Calculations on a (110) slab of Au1 La1 (~10 Å thick, outermost La replaced by Sc) with DFT-PBE yield a WF of 3.1 eV.

Calculations on an ultrathin sheet of S1 Se3 Sn1 Zr1 (Cm, monoclinic) (2 layers thick) with HSE06@PBE yield a calculated smallest valence-to-conduction band gap at the same k-point of 1.813 eV.

With DFT-PBEsol, we obtain for Fe3C2 (I4/mmm) a N(E) within ~0.2 eV of EF of 0.965 states/eV per atom, a DOS spin polarization near EF of -46.55 % and a maximum local spin moment of 2.082 μB.

With optB88-vdW, we obtain for RbNaS3 (Cmc21) a me* of 0.56 m₀.

With DFT-PBEsol, we obtain for C1 Mo1 W1 (Pnc2, orthorhombic) a N(E) within ~0.4 eV of EF of 0.521 states/eV per atom.

Calculations on the (001) face of Cu2 Ti1 (Cmcm, orthorhombic) (10.9 Å slab) with r²SCAN+rVV10 (remark: doubtful: it includes the strain energy of another functional's geometry) yield a surface energy σ of 2.0 J/m².

Calculations on the (101) surface of Mg4SiGe (P4/mmm) (7.2 Å film) with DFT (r2SCAN) yield a calculated smallest valence-to-conduction band gap at the same k-point of 0.989 eV.

Calculations on ordered SnS0.5Se0.5 (R-3m, rhombohedral) with DFT-PBEsol yield an a of 4.131 angstrom, a lattice constant c of 20.17 angstrom, a crystal density of 5.824 g/cc, an average nearest-neighbor distance of 2.898 angstrom and a shortest interatomic distance of 2.877 angstrom.